vdW-DF-cx predicts that HfZr$_3$O$_8$ [Amm2] (biaxially strained by -1% in the (001) plane) (remark: doubtful) has a hole effective mass (harmonic mean over directions) of 1.253 m0.

DFT-LDA gives Cd$_6$ZnS$_7$ [I$\bar{4}$m2] (biaxially strained by -2% in the (110) plane) a hole effective mass (harmonic mean over directions) of 0.265 m0, an energy relative to the unstrained structure of 3.691 meV/atom and an average in-plane stress (tensile positive) of -1.200 GPa.

r²SCAN+rVV10 predicts that PbZnS$_2$ [P$\bar{6}$m2] (remark: doubtful) has a hole effective mass (harmonic mean over directions) of 1.327 m0.

DFT (PBEsol) gives ReO3-type tungsten(VI) oxide (uniaxial strain ε = -3% along [001]) (remark: doubtful) a hole effective mass (harmonic mean over directions) of 1.681 m0.